[DFT-LDA] AlIn₂GaN₄ (Cm) (remark: doubtful: it includes the strain energy of another functional's geometry): mixing energy relative to In₃GaN₄ and Al₃GaN₄ in the Pm structure = 42.90 meV atom⁻¹
[revPBE+D3(BJ)] Al₅InGa₂N₈ (Cm) (remark: doubtful: it includes the strain energy of another functional's geometry): mixing energy relative to In₃GaN₄ and Al₃GaN₄ in the Pm structure = 22.32 meV atom⁻¹
[r2SCAN meta-GGA] Al₃In₃Ga₂N₈ (Cm) (remark: doubtful: it includes the strain energy of another functional's geometry): mixing energy relative to In₃GaN₄ and Al₃GaN₄ in the Pm structure = 58.16 meV atom⁻¹